One impact of a neutral 25 eV Ar atom on β-Si3N4(0001) with 6.0 NH2 and 6.0 NH per nm² after 6.0 NH2 per nm² were exchanged for F (incident along the normal, on a line that passes 0.14 Å from H 0.7 Å above the top and 0.53 Å from N 0.2 Å below the top, slab at 0 K, depths below the host's highest atom, negative above it) was studied in r2SCAN molecular dynamics (remark: the total energy wasn't well conserved; one trajectory, not a mean), where its ΔE_pot at 1.2 fs equals -0.03 eV, its ΔE_pot at 7.1 fs equals 0.04 eV, its ΔE_pot at 13 fs equals 0.98 eV, its ΔE_pot at 20 fs equals 5.69 eV, its ΔE_pot at 27.8 fs equals 11.62 eV and its ΔE_pot at 28.5 fs equals 11.84 eV. Within HSE06 on r2SCAN geometries, a Zn atom (bonded to 4 O; 2.71 Å from the defect) at interstitial H (charge -1; as H on metal; nearest metals Zn at 1.7 Å, Zn at 1.8 Å, Zn at 2.2 Å, Zn at 2.7 Å and Zn at 2.7 Å) in indium zinc oxide (amorphous, 1 In per 5 Zn) (remark: such values missed their lab check; a learned potential made the glass; usually not the lowest form at this charge) is found to have a C_Q(⁶⁷Zn) of 21.7 MHz. Si on Hf's site next to a vacancy of Hf in HfSiO4 [I41/amd] (charge -1, spin 1/2, about C1 symmetry, nucleus: Si with 4 O at 1.62 to 1.63 Å, 3.49 Å from the atom with the most spin) was studied in DD-PBE0 on HSE06 geometries (remark: the isotropic part lacks core polarization), where its ²⁹Si Fermi contact term equals 0.86 MHz and its anisotropic HF interaction constant b for ²⁹Si (defined by A∥ = a + 2b) equals -0.37 MHz. Within LAK on r2SCAN geometries, an O atom (bonded to 1 Ga and 3 Zn; to 1 Ga and 2 Zn without the defect; 2.39 Å from the defect) at an O vacancy (charge +2; the missing O was bonded to 1 Ga and 3 Zn; nearest metals Ga at 1.8 Å, Zn at 2.2 Å, Zn at 2.3 Å, Zn at 2.3 Å and Zn at 3.1 Å) in gallium zinc oxide (amorphous, 1 Ga per 2 Zn) (remark: such values missed their lab check; a learned potential made the glass) is found to have a C_Q(¹⁷O) of 2.73 MHz. An ordered monolayer of the phosphonic acid C10H6F17O3P (R-PO(OH)2 → RPO3* + H2, R = 1H,1H,2H,2H-perfluorodecyl) on pristine (111) facet of Rh (2.3 molecules per nm², 1 per cell) was studied in r2SCAN+rVV10 on rev-vdW-DF2 geometries (remark: this kind of calculation missed its lab check; such changes were mostly too negative), where its overlayer-induced change in work function ΔW equals 0.54 eV. t-phase ZrO2 (space group P42/nmc) with 3.12 cation% Ba and 3.12 cation% W (stress-free, one quasi-random Zr30BaWO64 cell) was studied in DFT-PBEsol (remark: the same calculation in r2SCAN+rVV10 missed its lab check), where its relative energy with respect to the ferroelectric Pca2_1 phase equals 10.4 meV per formula unit. Vacancy-mediated migration of hafnium in MoSi2 [I4/mmm, no. 139] (on Mo's site, paired with a vacancy of Mo) was studied in PBEsol on r2SCAN geometries (remark: not checked against measurements; may not be converged with the cell's size), where its E_b(solute–vacancy), with E_b > 0 for attraction equals 0.08 eV. An O atom (bonded to 3 In and 1 Ga; 2.61 Å from the defect) at interstitial H (charge +1; as a hydroxyl; nearest metals In at 2.5 Å, In at 2.6 Å, In at 2.7 Å, In at 2.7 Å and Ga at 3.2 Å) in indium gallium oxide (amorphous, 2 In per 1 Ga) was studied in HSE06 on r2SCAN geometries (remark: such values missed their lab check; a learned potential made the glass; the sign means little, as η is near 1), where its C_Q(¹⁷O) equals 1.76 MHz. A Ga atom (bonded to 5 O; 3.68 Å from the defect) at an O vacancy (charge +2; the missing O was bonded to 3 Ga; nearest metals Ga at 2.4 Å, Ga at 2.5 Å, Ga at 2.7 Å, Ga at 3.1 Å and Ga at 3.7 Å) in Ga2O3 in the amorphous state was studied in DFT-r2SCAN (remark: not checked against measurements; a learned potential made the glass; includes a lasting rearrangement of the glass; without the cell's charged background, about 0.2 eV higher per unit of positive charge; with the core hole its sign may differ), where its Ga 1s binding energy shift without final-state effects, relative to the Ga average in the defect-free film equals -0.11 eV and its initial-state ΔBE(Ga 1s) vs. the same atom without the defect equals -0.18 eV. An O atom (bonded to 1 In and 2 Ga; 3.90 Å from the defect) at an O vacancy (charge +2; the missing O was bonded to 2 In, 1 Ga and 1 Zn; nearest metals In at 2.3 Å, In at 2.3 Å, Ga at 2.3 Å, Zn at 2.4 Å and Ga at 3.6 Å) in amorphous In-Ga-Zn oxide (In:Ga:Zn = 3:2:1) was studied in HSE06 on r2SCAN geometries (remark: such values missed their lab check; a learned potential made the glass; includes a lasting rearrangement of the glass), where its C_Q(¹⁷O) equals 4.73 MHz. Within DFT-r2SCAN, a single oxygen vacancy near the interface between (100)-oriented orthorhombic Hf0.5Zr0.5O2 and the amorphous SiO2 beneath it (1.8 Å into the orthorhombic Hf0.5Zr0.5O2 from interface 1, total charge +2, reaction: H in the O vacancy + H on a nearby anion → the vacancy + H2) (remark: one path at one site in one model; may include a change elsewhere in the stack; not checked against measurements) is found to have an E_TS − E_FS of 3.21 eV. Within ωB97M-V/SMD//B3LYP-D4 with no outer waters, [Rh(C3H2O4)(H2O)4]⁺(aq) (octahedral, singlet, ligand bound by 2 carboxyl O; ligand, in any protonation state: malonate) is found to have an orbital energy of the HOMO of -10.273 eV, an E_LUMO (possibly a diffuse state) of -0.184 eV, an implicit-solvent free energy of solvation of -490.6 kJ/mol and a dipole moment about the center of mass of 20.19 D. Within DFT-r2SCAN, cobalt incorporated on the titanium sublattice in anatase TiO2 (net spin 3 μB at charge 0 and 4 μB at charge -1, in a metastable form at charge 0) (remark: the same atoms are lower as another defect; a lower electronic state was found; such values missed their lab check) is found to have a luminescence band width at 0 K for capture of an electron by the defect with charge 0 of 0.52 eV. silicon–chlorine bond cleavage by HF in aqueous media on a halogen-etched silicon surface modeled as a Si(SiH3)3–Cl cluster (4 further explicit waters, etchant at 1 mol/L, an alternative to the lowest path found, direct path with no adduct) was studied in LC-ωPBE-D3(BJ)/SMD//B3LYP-D4 (remark: this method missed its lab check), where its Δ‡G at 25 °C (greatest increase from the reactants or any preceding local minimum) equals 39.5 kJ/mol. Within BEEF-vdW on rev-vdW-DF2 geometries, an ordered monolayer of the phosphonic acid C11H26NO3P (R-PO(OH)2 → RPO3H* + ½ H2, R = 11-aminoundecyl) on pristine (110) facet of Ta (remark: this kind of calculation missed its lab check) is found to have a packing density with the lowest energy per molecule among 3.72, 4.35 and 5.21 of 4.35 molecules/nm². A hydroxyl's O at interstitial H (charge +1) in non-crystalline In–Ga–Zn oxide with [In]:[Ga]:[Zn] = 5:1:3 was studied in HSE06 ΔSCF on r2SCAN geometries (remark: a learned potential made the glass; without the cell's charged background, about 0.2 eV higher per unit of positive charge; some sites aren't minima in HSE06; some sites include a lasting rearrangement of the glass), where its O 1s XPS binding-energy shift from the element's mean in the defect-free film (25-site average) equals 1.43 eV, its lowest of 25 site-resolved oxygen 1s binding-energy shifts, with the oxygen mean in the defect-free film taken as zero equals 0.68 eV, its O 1s core-level shift (CLS) from the mean O 1s BE of the defect-free film, maximum across 25 sites equals 2.08 eV, its mean O 1s binding-energy shift of the 8 sites coordinated by 2 In and 1 Zn, referenced to the mean for O in the defect-free film equals 1.40 eV and its mean shift in O 1s core-electron binding energy (ΔCEBE) across the 7 sites whose first coordination shell is 3 In, measured from the O average in the defect-free film equals 1.35 eV. Within LAK on r2SCAN geometries, an O atom (bonded to 1 In, 2 Ga and 1 Zn; 3.43 Å from the defect) at an O vacancy (charge +2; the missing O was bonded to 2 Ga and 2 Zn; nearest metals Zn at 2.1 Å, Ga at 2.5 Å, Zn at 2.5 Å, Ga at 3.3 Å and Ga at 3.3 Å) in non-crystalline In–Ga–Zn oxide with [In]:[Ga]:[Zn] = 1:3:6 (remark: such values missed their lab check; a learned potential made the glass; includes a lasting rearrangement of the glass) is found to have a C_Q(¹⁷O) of -1.35 MHz. A Ga atom (with a share of the trapped electrons; neighbours O at 1.89, 1.91 and 1.94 Å; nearest metal Ga at 2.72 Å; 1.71 Å from the defect) at an O vacancy (charge 0; the missing O was bonded to 2 Ga and 1 Zn; nearest metals Ga at 1.5 Å, Ga at 1.7 Å, Zn at 2.6 Å, Zn at 3.2 Å and Ga at 3.6 Å) in amorphous Ga-Zn oxide (Ga:Zn = 2:1) was studied in DFT-r2SCAN (remark: such values missed their lab check; a learned potential made the glass; the sign means little, as η is near 1), where its NQCC C_Q for Ga-71 equals 16.9 MHz and its electric-field-gradient (EFG) asymmetry η equals 0.82. Within PBEsol on rescaled r2SCAN geometries, the Ru-N pair (Ru on Mo's site and interstitial N) in Mo [Im-3m] (108-site supercell, 4.84 Å apart, sharing 1 host neighbour, N beside 6 Mo) (remark: not checked against measurements; the interaction reaches far, so further shells and periodic images may matter) is found to have a pair binding energy (positive when binding is favorable) of 0.198 eV. Within r2SCAN+rVV10, a parallel bilayer of CdI2-type ZnBr2 on HfSe2 with its upper layer shifted 5/12 of the cell's long diagonal from AbC CaB stacking (sites lettered from the bottom, anions in capitals, strained to a common lattice, AbC AbC is at 1/3) (remark: not checked against measurements) is found to have a total energy relative to the AbC AbC-stacked bilayer of 8.26 meV per unit cell, an interlayer distance between facing atomic planes of 3.276 Å and an electrostatic potential difference (vacuum above minus vacuum below) of 91.2 mV. Silver incorporated on the aluminum sublattice in luzonite-type Ga0.75Al0.25As (an ordered alloy) was studied in DFT-r2SCAN (remark: this charge state isn't settled), where its minimum Ag–As interatomic distance in charge state 0 equals 2.51 Å and its Ag displacement from the ideal lattice site, charge state 0 equals 0.08 Å. Within r2SCAN+rVV10, the reaction Al-O + NH3 → Al-NH2 + H-O of one molecule with one Al-O bond in LaAlO3 in the amorphous state (at one 1.78 Å bond picked for a low transition state, with the attacked Al bonded to 4 O, and the leaving O to 2 Al and 2 La at angles of 99°, 109° and 136° to the bond, at the transition state) (remark: a learned potential made the glass; other bonds change too) is found to have a net atomic charge on the attacked Al (Bader) of 2.49 e, a net atomic charge of the leaving O from Bader analysis of -1.48 e, a q_Bader(N of the molecule) of -1.43 e and a Bader charge on the transferred H atom of 0.58 e. the 6-cation-layer free-standing (0001) slab of hexagonal wurtzite ZnO (P63mc) (2×2 cell, with 3 × (F⁻ added on the positive face and H⁺ added on the negative face) per 36 Å² cell) was studied in r2SCAN+rVV10 (remark: not checked against measurements), where its average bond length in cation layer 1 from the positive polar surface equals 2.066 Å, its average bond length in cation layer 2 from the positive polar surface equals 1.974 Å, its average bond length in cation layer 3 from the positive polar surface equals 1.975 Å, its average bond length in cation layer 4 from the positive polar surface equals 1.975 Å, its average bond length in cation layer 5 from the positive polar surface equals 1.978 Å and its average bond length in cation layer 6 from the positive polar surface equals 1.970 Å. Within r2SCAN+rVV10, single Pb atom on freestanding 1T-HfSe2 monolayer with two Se vacancies at nearest sites on opposite faces (where it lands, in a periodic sheet of 46 atoms) (remark: the spin state depends on the k-mesh) is found to have a HOMO energy referenced to vacuum at the atom-bearing face of -4.81 eV and an absolute LUMO level on the vacuum scale, atom side of -4.68 eV. Within HISS, the H interstitial at Si3N4/polar GaN interfaces (4.9 Å into the GaN from interface 2, the N face, (000-1), of GaN against Si3N4, bonded to 1 N at charge +1, bonded to 3 Ga at charge -1) (remark: one site in one model; shallow levels aren't counted) is found to have an equilibrium charge state with E_F = E_VBM of GaN of 1 e and a charge state with the lowest formation energy for E_F at the CBM of GaN of -1 e. An O atom (bonded to 1 Ga and 2 Zn at 1.82 to 1.97 Å) in non-crystalline In–Ga–Zn oxide with [In]:[Ga]:[Zn] = 1:1:2 (defect-free, quenched sample 8) was studied in r2SCAN with semicore states (remark: such values missed their lab check; a learned potential made the glass; the sign means little, as η is near 1), where its C_Q(¹⁷O) equals 4.42 MHz. The band of the bend of OH bonded to Si (mixed with the Si-O stretch of OH bonded to Si; motion of the slab's own bonds; 5 modes per cell) at the reacting site after the step O-MoOCl3* + NH3 → O-MoOCl2(NH2)* + HCl (earlier: MoOCl4 binds at O-H and loses Cl as HCl) on α-cristobalite SiO2(101) surface with 4.9 single silanol groups per nm² (1.6 nm² cell) was studied in r2SCAN+rVV10 (remark: the product may have lower forms), where its relative weight of the specified vibration in the band equals 59 %. Interstitial O next to a vacancy of Al in PdAl [P213] was studied in LAK + defect scattering theory (remark: not checked against measurements; only metastable, as the same atoms are lower as a pair), where its residual resistivity per atomic percent in the dilute limit equals 61.7 μΩ cm per at.%. A surface Al atom (bonded to 5 O; 2.4 Å below the adsorbate-free surface's top heavy atom) beside intact adsorbed MeOH on clean amorphous Al2O3 surface (coverage 0.90 per nm²) was studied in PBEsol ΔSCF on r2SCAN+rVV10 geometries (remark: one small patch, and a learned potential made the glass; its calibration, in a metal, may not carry over; at best metastable, as a reacted form is lower), where its BE(Al 2p3/2) relative to E_vac of the surface prior to adsorption (single-line experimental calibration) equals 80.06 eV. Within DD-RSH-CAM, gold in an interstitial position in BN [F-43m, no. 216] (remark: a lower state may be missing; a further charge may be stable; the guest may have taken a host atom's site; this method missed its lab check) is found to have a lowest stable defect charge state of -1 e. the third transition state in the aqueous cleavage of the Ti-O bond of Ti(OSiH3)2(OH)-OSiH3 (a cluster model of a silicate of Ti) by HF with H3O⁺ (3 further explicit waters, etchant at 1 mol/L, its parts already together, a path on which the metal first binds the new group; at this point: Ti-O breaks) was studied in B3LYP-D4/C-PCM, where its interatomic distance r(Ti-O) for the bond to the departing group equals 3.430 Å and its magnitude of the unstable-mode frequency equals 61 cm⁻¹. Within DD-PBE0 on HSE06 geometries, chlorine incorporated on the oxygen sublattice in cubic Y2O3 [Ia-3, no. 206] (charge 0, spin 1/2, about C1 symmetry, nucleus: Y with 6 O at 2.24 to 2.38 Å, 3.65 Å from the atom with the most spin) is found to have a ∫(ρ↑ − ρ↓) dV over the atom's Voronoi cell of 0.112 electrons.